r2SCAN-D4/SMD//B3LYP-D4 predicts that aqueous-phase scission of the silicon–oxygen bond in Si(OSiH$_{3}$)F$_{2}$-OSiH$_{3}$ (a molecular model for SiO$_{2}$) by the F⁻ ion (cluster-continuum, 1 added explicit waters, etchant at 1 M, addition–elimination via an adduct) (remark: this method missed its lab check; with so few waters the barrier may be far off) has a maximum Gibbs energy rise from the reactants or any minimum to a later transition state at 25 °C of 77.7 kJ/mol and a log10 of the Eyring rate constant per bond (s⁻¹) at 25 °C and 1 M etchant of -0.8.

r2SCAN-D4/SMD//B3LYP-D4 predicts that the aqueous oxidation of the Al-Sb bond of AlCl2(H2O)-SbH2 (a cluster model of AlSb) by Br2 (3 further explicit waters, etchant at 1 mol/L, one-step oxidation) (remark: this method missed its lab check; rough, as its top isn't a saddle; the metal has fewer neighbors than in many solids, so may react far more easily than its film; the metal may hold too few waters; ωB97M-V's barriers on metals are below measured ones) has a maximum Gibbs energy rise from the reactants or any minimum to a later transition state at 25 °C of 22.5 kJ/mol and a log10 of the Eyring rate constant per bond (s⁻¹) at 25 °C and 1 M etchant of 8.8.

LC-ωPBE-D3(BJ)/SMD//B3LYP-D4 predicts that the aqueous cleavage of the Ge-Ge bond of Ge(GeH3)3-GeH3 (a cluster model of germanium) by HF with H3O⁺ (3 further explicit waters, etchant at 1 mol/L, its parts already together, dissociative path) (remark: this method missed its lab check; ωB97M-V's barriers for Ge and SiGe are far above those from measured etch rates) has a maximum Gibbs energy rise from the reactants or any minimum to a later transition state at 25 °C of 174.5 kJ/mol and a log10 of the Eyring rate constant per bond (s⁻¹) at 25 °C and 1 M preassociated etchant of -17.8.

ωB97M-V/SMD//B3LYP-D4 predicts that the aqueous Si-O bond scission in Si(NH$_{2}$)(OH)$_{2}$-OSiH$_{3}$, a silicon oxynitride cluster, by 2 HF (3 additional explicit water molecules, 1 M preassociated etchant, alternative associative pathway, not the lowest path found) (remark: this method missed its lab check) has a maximum Gibbs energy rise from the reactants or any minimum to a later transition state at 25 °C of 41.9 kJ/mol.

ωB97M-V/C-PCM//B3LYP-D4 gives the aqueous cleavage of the Mo-O bond of MoO2(OH)-OMoO2OH (a cluster model of MoO3) by acid hydrolysis with H3O⁺ (no further explicit waters, etchant at 1 mol/L, hydrolysis) (remark: this method missed its lab check; rough, as its top isn't a saddle; the metal has fewer neighbors than in many solids, so may react far more easily than its film; the metal may hold too few waters; with so few waters the barrier may be far off; ωB97M-V's barriers on metals are below measured ones; forms with a further bridge, which can be much lower, were left out) a maximum Gibbs energy rise from the reactants or any minimum to a later transition state at 25 °C of 79.5 kJ/mol and a log10 of the Eyring rate constant per bond (s⁻¹) at 25 °C and 1 M etchant of -1.1.

ωB97M-V/SMD//B3LYP-D4 gives aqueous-phase scission of the silicon–oxygen bond in Si(OH)$_{2}$F-OSiH$_{3}$ (a molecular model for SiO$_{2}$) by the F⁻ ion (no additional explicit H2O molecules, 1 mol/L etchant, associative route) (remark: this method missed its lab check; with so few waters the barrier may be far off) a maximum Gibbs energy rise from the reactants or any minimum to a later transition state at 25 °C of 70.4 kJ/mol and a log10 of the Eyring rate constant per bond (s⁻¹) at 25 °C and 1 M etchant of 0.5.

PBE0-D3(BJ)/SMD//B3LYP-D4 gives the breaking in water of the silicon–oxygen bond of Si(OSiH$_{3}$)$_{2}$F-OSiH$_{3}$, a cluster mimicking SiO$_{2}$, by NH$_{2}$OH binding through its own oxygen (3 extra explicit H2O, [etchant] = 1 M, associative pathway) (remark: this method missed its lab check) a maximum Gibbs energy rise from the reactants or any minimum to a later transition state at 25 °C of 78.3 kJ/mol and a log10 of the Eyring rate constant per bond (s⁻¹) at 25 °C and 1 M etchant of -0.9.

r2SCAN-D4/SMD//B3LYP-D4 gives the aqueous reaction in which H$_{2}$O$_{2}$ oxidizes SiH(OH)$_{2}$-H at its Si–H bond (3 additional explicit water molecules, 1 M etchant, single-step oxidation) (remark: this method missed its lab check) a maximum Gibbs energy rise from the reactants or any minimum to a later transition state at 25 °C of 83.7 kJ/mol and a log10 of the Eyring rate constant per bond (s⁻¹) at 25 °C and 1 M etchant of -1.9.

r2SCAN-D4/SMD//B3LYP-D4 predicts that the aqueous cleavage of the Si-H bond of Si(SiH3)F2-H (a cluster model of silicon) by OH⁻ with N(CH3)4⁺ (3 further explicit waters, etchant at 1 mol/L, its parts already together, associative path) (remark: this method missed its lab check; another path, with a much lower barrier, may be taken instead) has a maximum Gibbs energy rise from the reactants or any minimum to a later transition state at 25 °C of 49.1 kJ/mol and a log10 of the Eyring rate constant per bond (s⁻¹) at 25 °C and 1 M preassociated etchant of 4.2.

ωB97M-V/C-PCM//B3LYP-D4 gives In–As bond cleavage in In(OH)$_{2}$(H$_{2}$O)-AsH$_{2}$ (a cluster model of InAs) by HF in aqueous solution (explicit solvation by 6 extra H2O, etchant conc. 1 M, alternate mechanism to the lowest found, via initial addition of the new ligand to the metal) (remark: this method missed its lab check; rough, as a constrained structure stands in for a saddle; the metal has fewer neighbors than in many solids, so may react far more easily than its film; the metal may hold too few waters; ωB97M-V's barriers on metals are below measured ones) a maximum Gibbs energy rise from the reactants or any minimum to a later transition state at 25 °C of 111.9 kJ/mol.

PBE0-D3(BJ)/SMD//B3LYP-D4 gives the Si–N bond-breaking reaction of Si(NHSiH$_{3}$)$_{2}$(NH$_{2}$)-NH$_{2}$ (a cluster representing silicon nitride) with HF and H$_{3}$PO$_{4}$ in water (3 additional explicit water molecules, 1 M preassociated etchant, alternative associative pathway, not the lowest path found) (remark: this method missed its lab check; ωB97M-V's Si-N barriers are far below those from measured etch rates) a maximum Gibbs energy rise from the reactants or any minimum to a later transition state at 25 °C of 45.9 kJ/mol.

ωB97M-V/C-PCM//B3LYP-D4 gives the aqueous cleavage of the Ge-O bond of Ge(OH)3-OGe(OH)3 (a cluster model of GeO2) by H3PO4 (3 further explicit waters, etchant at 1 mol/L, an alternative to the lowest path found, associative path) (remark: this method missed its lab check) a maximum Gibbs energy rise from the reactants or any minimum to a later transition state at 25 °C of 45.1 kJ/mol.

ωB97M-V/C-PCM//B3LYP-D4 predicts that Si-O bond breaking by H2O, with assistance from H$_{3}$PO$_{4}$, in the water-solvated Si(OSiH$_{3}$)(OH)$_{2}$-OH cluster model of SiO$_{2}$ (3 extra explicit H2O, [etchant] = 1 M, associative pathway) (remark: this method missed its lab check) has a maximum Gibbs energy rise from the reactants or any minimum to a later transition state at 25 °C of 88.8 kJ/mol and a log10 of the Eyring rate constant per bond (s⁻¹) at 25 °C and 1 M etchant of -2.8.

LC-ωPBE-D3(BJ)/SMD//B3LYP-D4 gives the aqueous reaction in which H$_{2}$SO$_{5}$ oxidizes SiF$_{3}$-H at its Si–H bond (multi-step oxidation pathway, 3 extra explicit waters, 1 mol L⁻¹ pre-associated etchant) (remark: this method missed its lab check) a maximum Gibbs energy rise from the reactants or any minimum to a later transition state at 25 °C of 117.3 kJ/mol and a log10 of the Eyring rate constant per bond (s⁻¹) at 25 °C and 1 M preassociated etchant of -7.8.

LC-ωPBE-D3(BJ)/SMD//B3LYP-D4 gives the breaking of the Si-N bond by OH⁻(aq) in SiN_x modeled as the cluster SiF$_{3}$-N(SiH$_{3}$)$_{2}$ (cluster-continuum, 1 added explicit waters, etchant at 1 M, addition–elimination via an adduct) (remark: this method missed its lab check; with so few waters the barrier may be far off; ωB97M-V's Si-N barriers are far below those from measured etch rates) a maximum Gibbs energy rise from the reactants or any minimum to a later transition state at 25 °C of 92.0 kJ/mol and a log10 of the Eyring rate constant per bond (s⁻¹) at 25 °C and 1 M etchant of -3.3.

r2SCAN-D4/SMD//B3LYP-D4 gives Si(OSiH$_{3}$)(OH)$_{2}$–OSiH$_{3}$ + H2O (aqueous Si–O cleavage, SiO$_{2}$ cluster model) (no added explicit waters, c(etchant) = 1 mol dm⁻³, alternative associative mechanism, the lowest path found being another) (remark: this method missed its lab check) a maximum Gibbs energy rise from the reactants or any minimum to a later transition state at 25 °C of 137.1 kJ/mol.

r2SCAN-D4/SMD//B3LYP-D4 gives Si-Ge bond breaking by H2O, with assistance from NH$_{3}$, in the water-solvated SiH(GeH$_{3}$)(OH)-GeH$_{3}$ cluster model of SiGe (3 extra explicit H2O, [etchant] = 1 M, associative pathway) (remark: this method missed its lab check; ωB97M-V's barriers for Ge and SiGe are far above those from measured etch rates) a maximum Gibbs energy rise from the reactants or any minimum to a later transition state at 25 °C of 38.7 kJ/mol and a log10 of the Eyring rate constant per bond (s⁻¹) at 25 °C and 1 M etchant of 6.0.

DLPNO-CCSD(T)/CBS//B3LYP-D4 plus ωB97M-V/SMD solvation predicts that Si(OSiH$_{3}$)F$_{2}$–OSiH$_{3}$ + H$_{3}$O⁺(aq) (Si–O acid hydrolysis, SiO$_{2}$ cluster model) (2 additional explicit water molecules, 1 M etchant, associative pathway, not the lowest path found) (remark: this method missed its lab check; probably too high, as the hydronium must stay beside the bond) has a maximum Gibbs energy rise from the reactants or any minimum to a later transition state at 25 °C of 92.5 kJ/mol.

r2SCAN-D4/SMD//B3LYP-D4 gives the aqueous cleavage of the Si-Si bond of SiF3-Si(SiH3)2GeH3 (a cluster model of SiGe) by HF2⁻ (3 further explicit waters, etchant at 1 mol/L, associative path) (remark: this method missed its lab check) a maximum Gibbs energy rise from the reactants or any minimum to a later transition state at 25 °C of 26.7 kJ/mol and a log10 of the Eyring rate constant per bond (s⁻¹) at 25 °C and 1 M etchant of 8.1.

ωB97M-V/SMD//B3LYP-D4 predicts that the cleavage of the Si–N bond in the silicon nitride model cluster Si(NH$_{2}$)(OH)$_{2}$-NH$_{2}$ by aqueous OH⁻ in the presence of N(CH$_{3}$)$_{4}$⁺ (3 extra explicit H2O, [preassociated etchant] = 1 M, associative mechanism) (remark: this method missed its lab check; ωB97M-V's Si-N barriers are far below those from measured etch rates) has a maximum Gibbs energy rise from the reactants or any minimum to a later transition state at 25 °C of 55.3 kJ/mol and a log10 of the Eyring rate constant per bond (s⁻¹) at 25 °C and 1 M preassociated etchant of 3.1.

LC-ωPBE-D3(BJ)/SMD//B3LYP-D4 gives aqueous-phase scission of the tungsten–oxygen bond in WO$_{2}$(OH)-OWO$_{2}$OH (a molecular model for WO$_{3}$) by the F⁻ ion (1 supplementary explicit water, [etchant] 1 mol/L, the new group coordinating to the metal as the first step) (remark: this method missed its lab check; rough, as its top isn't a saddle; the metal has fewer neighbors than in many solids, so may react far more easily than its film; the metal may hold too few waters; with so few waters the barrier may be far off; ωB97M-V's barriers on metals are below measured ones; forms with a further bridge, which can be much lower, were left out) a maximum Gibbs energy rise from the reactants or any minimum to a later transition state at 25 °C of 38.3 kJ/mol and a log10 of the Eyring rate constant per bond (s⁻¹) at 25 °C and 1 M etchant of 6.1.

PBE0-D3(BJ)/SMD//B3LYP-D4 predicts that scission of the Si-O bond of SiH(CH$_{3}$)$_{2}$-OSiH$_{3}$ by water with the help of H$_{3}$PO$_{4}$ in aqueous medium, with SiH(CH$_{3}$)$_{2}$-OSiH$_{3}$ a cluster model of a silylated oxide or low-k film (3 extra explicit H2O, [etchant] = 1 M, associative pathway) (remark: this method missed its lab check) has a maximum Gibbs energy rise from the reactants or any minimum to a later transition state at 25 °C of 93.8 kJ/mol and a log10 of the Eyring rate constant per bond (s⁻¹) at 25 °C and 1 M etchant of -3.6.

r2SCAN-D4/SMD//B3LYP-D4 predicts that the hydrolytic cleavage of Si-O in SiH$_{3}$-OH facilitated by H$_{3}$PO$_{4}$, in water (3 extra explicit H2O, [etchant] = 1 M, associative pathway) (remark: this method missed its lab check) has a maximum Gibbs energy rise from the reactants or any minimum to a later transition state at 25 °C of 54.7 kJ/mol and a log10 of the Eyring rate constant per bond (s⁻¹) at 25 °C and 1 M etchant of 3.2.

ωB97M-V/C-PCM//B3LYP-D4 predicts that water-induced Ge–O bond scission in the SiGe-oxide model cluster Ge(OH)F$_{2}$-OSiH$_{3}$ in aqueous media (associative reaction in pure water with 3 more waters included explicitly) (remark: this method missed its lab check) has a largest free energy barrier at 25 °C measured from the reactants or any preceding on- or off-pathway minimum of 29.5 kJ/mol and a base-10 logarithm of the per-bond Eyring rate (s⁻¹) in neat water at 25 °C of 7.6.